First-principles data

- tetragonal ordered ZnSe<sub>0.5</sub>S<sub>0.5</sub> [P-4m2]: r2SCAN+D4 K<sub>0</sub> 74 GPa
- orthorhombic intermetallic Sr<sub>3</sub>Au<sub>3</sub>Al<sub>2</sub> [Cmcm]: DFT (r2SCAN) K<sub>0</sub> 44 GPa
- orthorhombic NaIrGe (sodium iridium germanide) [Pnma]: DFT (r2SCAN) K<sub>0</sub> 112 GPa
- hexagonal SrIn<sub>2</sub>P<sub>2</sub> (strontium indium phosphide) [P6<sub>3</sub>/mmc]: DFT (r2SCAN) K<sub>0</sub> 57 GPa